DFT results

Task: estimate the HSE result for a Si atom (bonded to 4 O at 1.53 to 1.69 Å; 1.5 Å from the defect's centre; 4.0 Å into the amorphous SiO2 from the interface) at an O dangling bond (backed by one Si) (charge -1; 5.5 Å into the amorphous SiO2 from the interface) in a stack of structural model 3 of SiO$_2$ on (001)-oriented Si (remark: one small model of the interface).
Answer: intrinsic-atomic-orbital (IAO) charge of Si (ground state) 1.72 e